DFT results

According to DFT-r2SCAN, O-site-doped ZnO (P63mc, [Se]/([Se]+[O]) = 2.78%, N_Se = 1.2×10²¹ cm⁻³) (periodic array of neutral dopants, at the undoped r2SCAN lattice, site symmetry 3m) (remark: not checked against measurements) has an average first-shell distance around selenium of 2.319 Å, a minimum nearest-neighbour distance of Se of 2.311 Å, a longest bond length around Se of 2.342 Å, a displacement of the Se atom from its ideal lattice site of 0.06 Å and a mean undoped-host bond length at the substitution site of 1.973 Å.